Formula & Space group & System & Functional & Cubic anharmonicity of the forces at classical thermal amplitudes as a percentage of the harmonic term & % of heat-carrying phonon scattering from 4ph processes & Wigner coherence term as a percentage of total κ$_L$ \\
\hline
AlCu$_2$Ba$_2$F$_{12}$ & P$\bar{1}$, triclinic & at 300 K & r2SCAN meta-GGA & 19 & 8 & 20 \\
dicobalt silicide & Pnma, orthorhombic & at 300 K & r2SCAN meta-GGA & 16 & 5 & 4 \\